Calculated properties

When calcium dioxide (Immm) is calculated with DFT (r2SCAN), the unit cell dimension a is 4.008 angstrom, the b is 4.185 angstrom, the c-axis lattice parameter is 4.581 angstrom, the mass per unit volume is 3.115 g cm⁻³, the average distance from each atom to its closest neighbor is 1.805 angstrom and the d_min(O–first shell) is 1.502 angstrom. Experiment gives CaO2 (I4/mmm) a density of 3.23 g/cm³.
When YGaAl₂ (P4/mmm) is calculated with DFT (LDA), the density of states within about 0.2 eV of the Fermi energy is 0.373 states/eV per atom.
We ran AM05 on InGaS2Te (Cc) and found that its average electron effective mass is 0.25 m_0.
When ordered ZnS₀.₂Te₀.₈ (R3m) (strained +3.38% in shear between [112̄0] and [0001]) is calculated with r2SCAN-L, the calculated Eg is 0.78 eV.